Computed values

- ordered Hf0.5Zr0.5S2 (space group No. 12), isolated sheet, 2 layers thick: GLLB-SC hole effective mass (harmonic mean over directions) 0.317 m_0
- ordered Mg0.6Zn0.4O (space group No. 12): DFT (PBEsol) (remark: doubtful) hole effective mass (harmonic mean over directions) 1.475 m_0
- Sn2P2IBr (space group Cm): DFT (PBEsol) (remark: doubtful) hole effective mass (harmonic mean over directions) 0.587 m_0
- Sn2ZnMgO6 (space group No. 146): DFT (r2SCAN) hole effective mass (harmonic mean over directions) 2.088 m_0
- Sn2SiGeO8 (space group No. 71): DFT (PBE) hole effective mass (harmonic mean over directions) 1.408 m_0, G_VRH 108.0 GPa, E_Hill 275.3 GPa, maximum phonon frequency at Γ (simulation cell) 773.1 cm^-1, enthalpy of mixing ΔH_mix from the Cmmm end members SnGeO4 and SnSiO4 3.166 meV/atom
- yttrium niobate (YNbO4) (space group No. 4): DFT (PBEsol) hole effective mass (harmonic mean over directions) 1.725 m_0
- In2Cu3ScO6 (space group No. 12): DFT (PBEsol) (remark: doubtful) hole effective mass (harmonic mean over directions) 2.741 m_0
- GaTeCl (space group No. 58), isolated sheet, 2 layers thick: r2SCAN+D3(BJ)-ATM hole effective mass (harmonic mean over directions) 0.322 m_0
- ZnCdBe2Te3Se (space group No. 8): revPBE+D3 hole effective mass (harmonic mean over directions) 0.279 m_0, enthalpy of mixing ΔH_mix from the Cm end members Be2CdZnTe4 and Be2CdZnSe4 -7.663 meV/atom
- W2Se3Te (space group C2/m), sheet, 2 layers: LAK hole effective mass (harmonic mean over directions) 0.411 m_0
- Ca4Hf3ZrS12 (space group Pm): DFT (PBEsol) hole effective mass (harmonic mean over directions) 0.626 m_0, enthalpy of mixing ΔH_mix from the Pnma end members CaZrS3 and CaHfS3 0.101 meV/atom
- Al2PO5 (space group No. 2): DFT (PBEsol) (remark: doubtful) hole effective mass (harmonic mean over directions) 4.200 m_0
- normal spinel magnesium indium oxide: AM05 hole effective mass (harmonic mean over directions) 1.476 m_0, G_VRH 56.48 GPa, E_Hill 148.1 GPa, C11 185.8 GPa, C12 102.7 GPa, C44 69.39 GPa
- Al3ScY2N6 (space group No. 47): DFT-LDA hole effective mass (harmonic mean over directions) 0.273 m_0
- Al2GaInO6 (space group No. 146): DFT (PBEsol) (remark: doubtful) hole effective mass (harmonic mean over directions) 1.903 m_0
- AlInS3 (space group No. 9): DFT-LDA hole effective mass (harmonic mean over directions) 1.314 m_0